Computed values

| formula | space group | theory | calculated density [g/cm³] |
|---|---|---|---|
| CsTl₄BrF₄ | No. 10 | PBEsol | 7.44 |